Simulation summary

formula; symmetry; case; theory; result
RbSb5S8; Cm; -; r²SCAN+rVV10; "calculated density 4.21 g/cm3; decomposition energy (negative if stable) 56 meV atom⁻¹; E_coh per atom 3.25 eV atom⁻¹"
ringwoodite (Mg2SiO4); -; (100) face; r²SCAN; E_surf 1.6 J/m2
SrAuP; P63/mmc; -; r²SCAN; net spin moment 0.0 μB/atom
CdZn2S3; Cmc21; temperature: 300; Boltzmann equation in the hybrid HSE06; "mean phonon thermal conductivity at 300 K from Boltzmann transport with the HSE06 hybrid functional 13.29 W m-1 K-1; smallest principal value of the lattice thermal conductivity tensor at 300 K (HSE06) 12.8 W m-1 K-1; max-to-min anisotropy ratio of the phonon thermal conductivity at 300 K from HSE06 BTE calculations 1.06; average phonon linewidth as a percentage of frequency at 300 K from a BTE calculation at the HSE06 level 1.40 %; κC/(κP + κC) at 300 K (phonon BTE, HSE06) 1.00 %"
rhombohedral AgSeCN; R3m; -; HSE; heat of formation 0.3 eV atom⁻¹
orthorhombic MoCr5; Cmmm; -; r²SCAN; bulk modulus K 127 GPa
monoclinic AgAuSe2; P2_1/c; -; r²SCAN; atomic volume 23 Å^3/atom
alpha-Ta3P; -; -; r²SCAN; net spin moment 0.0 μB/atom